MgScPtSi (space group P63mc)
functional: MACE-MPA-0 (machine-learned potential)
lowest Γ-point phonon frequency excluding acoustic modes (imaginary reported as negative): 77.50 cm⁻¹

ordered In0.5Ga0.5S0.5Se0.5 (space group R3m)
functional: SevenNet-0+D3(BJ) (machine-learned potential)
lowest Γ-point phonon frequency excluding acoustic modes (imaginary reported as negative): 37.38 cm⁻¹

Al2NP (space group P3m1)
functional: LDA
lowest Γ-point phonon frequency excluding acoustic modes (imaginary reported as negative): 149.1 cm⁻¹

V2Mn (space group P-3m1)
functional: SevenNet-l3i5 (machine-learned potential)
lowest Γ-point phonon frequency excluding acoustic modes (imaginary reported as negative): 94.76 cm⁻¹

TiMoC (space group P3m1)
functional: PBE
lowest Γ-point phonon frequency excluding acoustic modes (imaginary reported as negative): 172.0 cm⁻¹

Al4P2AsSb (space group Cm)
functional: PET-OMAD-S+D3(BJ) (machine-learned potential)
lowest Γ-point phonon frequency excluding acoustic modes (imaginary reported as negative): 57.27 cm⁻¹

HfCoSi (space group F-43m)
functional: PBEsol
lowest Γ-point phonon frequency excluding acoustic modes (imaginary reported as negative): 195.3 cm⁻¹

CuZnO2 (space group P3m1)
functional: PBEsol
lowest Γ-point phonon frequency excluding acoustic modes (imaginary reported as negative): 81.30 cm⁻¹